Calculated properties

When the (100) NbO-type molybdenum mononitride surface (Mo2N termination above MoN2 and, on the other side, MoN2 termination above Mo2N) is calculated with r²SCAN, the mean surface energy γ is 1.79 J/m2 and the tensile surface stress averaged over both faces and all in-plane directions is 3.9 N/m.
We ran r2SCAN+rVV10 on the (001) tetragonal AgCuHgSnTe4 surface in I-4 (half a layer of AgCu termination above 2 Te) and found that its mean surface energy γ is 0.49 J/m2 and its tensile surface stress averaged over both faces and all in-plane directions is 0.2 N/m.
When the (11-21) hexagonal LaPtSn surface in P-62m (PtSn termination above La and, on the other side, 2 Pt termination above 2 La) is calculated with r²SCAN, the mean surface energy γ is 0.95 J/m2 and the tensile surface stress averaged over both faces and all in-plane directions is 1.6 N/m.
When the (001) monoclinic tripotassium hydrogen diselenate surface in C2/c (half a layer of K termination above K and 2 O) is calculated with r²SCAN, the mean surface energy γ is 0.28 J/m2, the energy of occupied surface states above the valence band maximum is 0.48 eV and the tensile surface stress averaged over both faces and all in-plane directions is 0.1 N/m.
We ran r²SCAN on the (10-11) hexagonal Nb3VSe6 surface in P6322 (Se termination above Se, Nb, Se, Se, Nb, Se, Se, Nb, Se and V and, on the other side, Nb termination above Se, Se, Nb, Se and V) and found that its mean surface energy γ is 1.29 J/m2 and its tensile surface stress averaged over both faces and all in-plane directions is 0.4 N/m.
When the (001) tetragonal Mg2MnRh5B2 surface in P4/mbm (Mn (out of Mg2MnB2) termination above 5 Rh and, on the other side, Mg2B2 (out of Mg2MnB2) termination above 5 Rh) is calculated with r²SCAN, the mean surface energy γ is 2.51 J/m2 and the tensile surface stress averaged over both faces and all in-plane directions is 1.7 N/m.
When the (001) surface of TmCo2B2C in I4/mmm (ending in B over 2 Co and, on the other side, ending in TmC over B) is calculated with r²SCAN, the mean surface energy γ is 2.17 J/m2 and the tensile surface stress averaged over both faces and all in-plane directions is -0.4 N/m.
When the (10-10) hexagonal BaPdAs surface in P-6m2 (half a layer of Ba termination above Pd and, on the other side, half a layer of Ba termination above As) is calculated with r2SCAN+rVV10, the mean surface energy γ is 1.17 J/m2 and the tensile surface stress averaged over both faces and all in-plane directions is -0.2 N/m.
When the (001) monoclinic Ba2In3Sn surface in Cm (Ba termination above Sn and, on the other side, Ba termination above In) is calculated with r²SCAN, the mean surface energy γ is 0.37 J/m2 and the tensile surface stress averaged over both faces and all in-plane directions is 0.6 N/m.
When the (110) orthorhombic Sr2Al2O5 surface in Ima2 (half a layer of Al termination above SrO) is calculated with r²SCAN, the mean surface energy γ is 1.17 J/m2, the depth of empty surface states below the conduction band minimum is 1.00 eV and the tensile surface stress averaged over both faces and all in-plane directions is -0.2 N/m.
We ran r²SCAN on the (10-10) surface of LaCo3Ga2 in P6/mmm (ending in half a plane of Co over 2 Ga and, on the other side, ending in half a plane of Co over LaCoGa2) and found that its mean surface energy γ is 1.47 J/m2 and its tensile surface stress averaged over both faces and all in-plane directions is 1.0 N/m.
When the (001) surface of Fe7Ir in P4/mmm (ending in 2 Fe over 2 Fe and FeIr and, on the other side, ending in 2 Fe over FeIr) is calculated with r²SCAN, the mean surface energy γ is 2.53 J/m2 and the tensile surface stress averaged over both faces and all in-plane directions is 1.8 N/m.
We ran r²SCAN on the (001) orthorhombic CuRhSnS4 surface in Imma (2 S termination above 2 Sn and, on the other side, Cu termination above Rh2S4) and found that its mean surface energy γ is 0.77 J/m2, its energy of occupied surface states above the valence band maximum is 0.39 eV and its tensile surface stress averaged over both faces and all in-plane directions is 0.5 N/m.
When the (10-12) hexagonal LaAuSn surface in P63mc (half a layer of Au termination above Sn and 2 La and, on the other side, half a layer of Au termination above Sn) is calculated with r²SCAN, the mean surface energy γ is 0.94 J/m2 and the tensile surface stress averaged over both faces and all in-plane directions is 0.6 N/m.
When the (110) orthorhombic Sr6Pt(CN2)2N3 surface in P21212 (Sr termination above N, Sr, N and 2 N and, on the other side, 2 Sr termination above N, C, Sr, N, 2 N, N, Sr, C, N, 2 Sr, Sr, N, Sr, N and N) is calculated with r²SCAN, the mean surface energy γ is 0.76 J/m2 and the tensile surface stress averaged over both faces and all in-plane directions is 0.3 N/m.
We ran r²SCAN on the (021) monoclinic SrMg9Ga3 surface in C2/m (SrMg4 termination above Mg and, on the other side, Mg termination above Mg and MgGa3) and found that its mean surface energy γ is 0.72 J/m2 and its tensile surface stress averaged over both faces and all in-plane directions is 0.7 N/m.